When bis(ethylcyclopentadienyl)ruthenium adsorbed on a full inhibitor layer of butylsilane (bound by SiH3(nBu) → SiC4H11* + ½ H2; 5.6 per nm²), less one molecule per cell, on TiN(100) (clean surface) (simulation cell cross-section 1.78 nm²) is calculated with r2SCAN+rVV10 (remark: not checked against measurements), the molecular adsorption energy (negative if bound) is -0.63 eV.

We ran r2SCAN+rVV10 on bis(ethylcyclopentadienyl)ruthenium adsorbed on a full inhibitor layer of (dimethylamino)dimethyl(3,3,3-trifluoropropyl)silane (bound by SiMe2(C2H4CF3)(NMe2) + H* → SiC5H10F3* + C2H7N; 2.1 per nm²) on amorphous SiO2 with 4.1 OH/nm² (simulation cell cross-section 1.45 nm²) (remark: not checked against measurements; one patch of a glass that a learned potential made; the slab has a lower form) and found that its molecular adsorption energy (negative if bound) is -0.81 eV.

When acetone adsorbed on amorphous HfO2 with 6.7 OH/nm² (simulation cell cross-section 1.19 nm²) is calculated with optB88-vdW//r2SCAN+rVV10 (remark: not checked against measurements; one patch of a glass that a learned potential made), the molecular adsorption energy (negative if bound) is -1.08 eV.

We ran rev-vdW-DF2//r2SCAN+rVV10 on bis(hexafluoroacetylacetonato)copper adsorbed on a full inhibitor layer of butanethiol (bound by BuSH → C4H9S* + ½ H2; 6.1 per nm²), less one molecule per cell, on clean copper (111) surface (simulation cell cross-section 1.48 nm²) (remark: not checked against measurements; the adsorbed precursor is ionized, so this holds only at about one per cell) and found that its molecular adsorption energy (negative if bound) is -1.09 eV.

We ran optB88-vdW//r2SCAN+rVV10 on tricarbonyl(trimethylenemethane)ruthenium adsorbed on a full inhibitor layer of octylphosphonic acid (bound by OctPO3H2 → PC8H18O3* + ½ H2; 5.7 per nm²), less one molecule per cell, on clean ruthenium (0001) surface (simulation cell cross-section 1.57 nm²) (remark: not checked against measurements; the reference layer relaxed to a lower form) and found that its molecular adsorption energy (negative if bound) is -0.84 eV.

When Hf(NO3)4 adsorbed on a full inhibitor layer of butanethiol (bound by BuSH → C4H9S* + ½ H2; 6.1 per nm²), less one molecule per cell, on clean tungsten (110) surface (simulation cell cross-section 1.48 nm²) is calculated with r2SCAN+rVV10 (remark: not checked against measurements; the adsorbed precursor is ionized, so this holds only at about one per cell; the reference layer relaxed to a lower form), the molecular adsorption energy (negative if bound) is -1.11 eV.

We ran rev-vdW-DF2//r2SCAN+rVV10 on tetrakis(dimethylamido)hafnium adsorbed on a full inhibitor layer of 3-hexyne (bound by hexyne → C6H9* + ½ H2; 3.2 per nm²), less one molecule per cell, on bare cubic-phase TaN(100) with a distortion (simulation cell cross-section 1.54 nm²) (remark: not checked against measurements; its electronic state is in doubt; the ideal slab's distortion is peculiar to this cell) and found that its molecular adsorption energy (negative if bound) is -0.87 eV.

We ran rev-vdW-DF2//r2SCAN+rVV10 on HfCl4 adsorbed on a full inhibitor layer of aniline (bound by aniline + OH* → C6H6N* + H2O; 3.3 per nm²), less one molecule per cell, on hydroxylated hexagonal La2O3(0001), with 10.0 OH per nm² (1.20 nm² cell) (remark: not checked against measurements; the slab has a lower form; the surface has many forms, and lower ones may exist) and found that its molecular adsorption energy (negative if bound) is -1.47 eV.